DFT results

CdCl2 (space group C2/m) by r²SCAN+D4 => holes' least distance to the next band, among the states near their edge 0.00 eV, hole mass in the lightest direction 2.72 mₑ, hole mass in the heaviest direction 4.77 mₑ, holes' distance to the next band at their edge 0.22 eV